With DFT (LDA), we obtain for YZrCoNiAl (space group Pmm2, no. 25) ((1,1) superlattice) a DOS within ~0.4 eV of EF of 0.962 states/eV per atom.
With v2-sregTM, we obtain for Nb2Fe (space group I4/mmm, no. 139) a DOS within ~0.4 eV of EF of 0.868 states/eV per atom, a spin polarisation of the electronic states near the Fermi level of 33.65 % and a highest spin magnetic moment among all atomic sites of 1.371 Bohr magnetons.
With DFT-r2SCAN, we obtain for TiVB2 (space group Pmc21) (1 + 1 superlattice) a DOS within ~0.4 eV of EF of 0.405 states/eV per atom.
With DFT-PBEsol, we obtain for Ca2LaGeN (space group P4/mmm) a DOS within ~0.4 eV of EF of 0.092 states/eV per atom, a shear modulus (VRH average) of 54.07 GPa, a Young's modulus (Voigt–Reuss–Hill average) of 128.9 GPa, a c11 of 142.2 GPa, a c12 of 30.56 GPa and a c13 of 30.60 GPa.
Calculations on Ti3Nb3Si2 (space group Pmm2) (1 + 1 superlattice) with TPSS yield a DOS within ~0.4 eV of EF of 0.886 states/eV per atom.
Calculations on Mn2FeIr2CoAlGa (space group P-4m2, no. 115) ((2,2) superlattice) with r²SCAN+rVV10 (remark: doubtful: the cell's symmetry or starting geometry may have kept it from a lower structure) yield a DOS within ~0.4 eV of EF of 0.557 states/eV per atom and a spin polarisation of the electronic states near the Fermi level of -5.14 %.
With DFT (LDA), we obtain for ZrPd2Zn (space group P63/mmc, no. 194) a DOS within ~0.4 eV of EF of 0.555 states/eV per atom.
With DFT-r2SCAN, we obtain for Hf2AuIn (space group I4/mmm) a DOS within ~0.4 eV of EF of 0.792 states/eV per atom.
With BEEF-vdW, we obtain for ordered In2Se0.5S0.5 (space group R-3m, no. 166) ((2,2) superlattice) a DOS within ~0.4 eV of EF of 0.326 states/eV per atom.
Calculations on NbRu2Ti (space group P4/mmm, no. 123) with DFT-r2SCAN yield a DOS within ~0.4 eV of EF of 1.073 states/eV per atom.
With vdW-DF2, we obtain for BaCuAs (space group P63/mmc) a DOS within ~0.4 eV of EF of 0.144 states/eV per atom.
With DFT (LDA), we obtain for CuCo2Sn (space group P4/mmm) a DOS within ~0.4 eV of EF of 1.224 states/eV per atom, a spin polarisation of the electronic states near the Fermi level of -45.61 % and a highest spin magnetic moment among all atomic sites of 0.519 Bohr magnetons.
Calculations on FePt4Pd3 (space group I4/mmm, no. 139) with SOGGA yield a DOS within ~0.4 eV of EF of 1.113 states/eV per atom, a spin polarisation of the electronic states near the Fermi level of -12.78 % and a highest spin magnetic moment among all atomic sites of 3.212 Bohr magnetons.
Calculations on La4MgAgPb2 (space group P4/mmm, no. 123) ((1,1) superlattice) with revTPSS yield a DOS within ~0.4 eV of EF of 0.864 states/eV per atom.
With MGGAC, we obtain for ScCoZn (space group Imma, no. 74) a DOS within ~0.4 eV of EF of 0.759 states/eV per atom.
With DFT-r2SCAN, we obtain for Sc2AgCu (space group Cmcm) a DOS within ~0.4 eV of EF of 0.746 states/eV per atom.
With DFT-PBEsol, we obtain for ordered Hf1.5Zr1.5N (space group R-3, no. 148) ((2,2) superlattice) a DOS within ~0.4 eV of EF of 0.726 states/eV per atom.
Calculations on CuAl5 (space group P4/mmm, no. 123) with DFT-HSE06 yield a DOS within ~0.4 eV of EF of 0.294 states/eV per atom.
Calculations on LaYNi2Au (space group Pmma, no. 51) ((2,2) superlattice) with DFT-PBEsol yield a DOS within ~0.4 eV of EF of 0.733 states/eV per atom.
Calculations on HfZrCSe (space group P-6m2, no. 187) with DFT-PBEsol yield a DOS within ~0.4 eV of EF of 0.213 states/eV per atom.
Calculations on ZrNi2SiGe (space group I4mm, no. 107) ((1,1) superlattice) with DFT-PBEsol yield a DOS within ~0.4 eV of EF of 0.622 states/eV per atom.
Calculations on Sc2BiSb (space group P3m1, no. 156) ((4,4) superlattice) with mBEEF (remark: doubtful: differences from other cells or methods may come from unequal k-meshes, smearings or other settings) yield a DOS within ~0.4 eV of EF of 0.230 states/eV per atom.
Calculations on NbSe2 (space group R-3m, no. 166) with rev-vdW-DF2 yield a DOS within ~0.4 eV of EF of 0.540 states/eV per atom.
Calculations on MnCoFe2 (space group P4/mmm, no. 123) ((3,3) superlattice) with DFT-PBEsol yield a DOS within ~0.4 eV of EF of 1.127 states/eV per atom, a spin polarisation of the electronic states near the Fermi level of 5.13 % and a highest spin magnetic moment among all atomic sites of 2.683 Bohr magnetons.
With vdW-DF3-opt1, we obtain for HfGe (space group Pnma, no. 62) a DOS within ~0.4 eV of EF of 0.298 states/eV per atom.
With HISS, we obtain for TaNi4Zn (space group F-43m, no. 216) a DOS within ~0.4 eV of EF of 0.511 states/eV per atom.
Calculations on Ni4InSb (space group F-43m, no. 216) with DFT-PBEsol (remark: doubtful: the average over energy may be far from the value at the Fermi level itself, and can even change the other way) yield a DOS within ~0.4 eV of EF of 0.804 states/eV per atom.
Calculations on B82-Zr2Al (space group P63/mmc) with DFT-PBEsol yield a DOS within ~0.4 eV of EF of 0.951 states/eV per atom.
Calculations on CaRhSi (space group P4/nmm, no. 129) with rVV10 yield a DOS within ~0.4 eV of EF of 0.539 states/eV per atom.
Calculations on Nb5RuGe2 (space group P-4m2) with N12-SX yield a DOS within ~0.4 eV of EF of 0.309 states/eV per atom.
Calculations on TaMoCoRh (space group Pmmm, no. 47) with v2-sregTM yield a DOS within ~0.4 eV of EF of 0.872 states/eV per atom.
With DFT-r2SCAN, we obtain for HgAsP (space group I212121) a DOS within ~0.4 eV of EF of 0.113 states/eV per atom.